According to PET-OMat-S (machine-learned potential), Pt7Hf (I4/mmm, tetragonal) (remark: without LO-TO splitting) has a top zone-centre optical mode of 172 cm^-1.
According to DFT-PBEsol, ZnAgSrSi2 (I-4m2, tetragonal) (remark: without LO-TO splitting) has a top zone-centre optical mode of 411 cm^-1.
According to DFT-PBEsol, Mg2SeTe (P4/mmm, tetragonal) (remark: without LO-TO splitting) has a top zone-centre optical mode of 245 cm^-1.
At the DFT-PBEsol level, Bi2PtNi (P-3m1, trigonal) (remark: without LO-TO splitting) shows a top zone-centre optical mode of 211 cm^-1.
According to DFT-PBEsol, Mg2Zn3S4Se (Cm) (remark: without LO-TO splitting) has a top zone-centre optical mode of 366 cm^-1.
According to DFT-PBEsol, NiSiP2 (P3m1, trigonal) (remark: without LO-TO splitting) has a top zone-centre optical mode of 540 cm^-1.
According to PET-OMat-S+D3(BJ) (machine-learned potential), MoWS2Te2 (Pm, monoclinic) (remark: without LO-TO splitting) has a top zone-centre optical mode of 411 cm^-1.
At the PET-OMat-S (machine-learned potential) level, SnGe4Si (I-4m2, tetragonal) (remark: without LO-TO splitting) shows a top zone-centre optical mode of 360 cm^-1.